crystal & case & functional & remark & change in adsorption energy from the clean surface (positive if weaker) [eV] \\
\hline
Mo(CH2CHCH2)Cp(CO)2 adsorbed on Mo(110) precovered with 4.6 NH per nm² & lateral cell area: 1.75 nm² & rev-vdW-DF2 & this method missed its lab check on clean surfaces; it may split as it lands & 0.40 \\
SiH3SiH2 adsorbed on Ru(0001) precovered with 5.9 O per nm² & 1.02 nm² cell & rev-vdW-DF2 & this method missed its lab check on clean surfaces; an adsorbate has partly split; an adsorbed state may be short-lived & 1.03 \\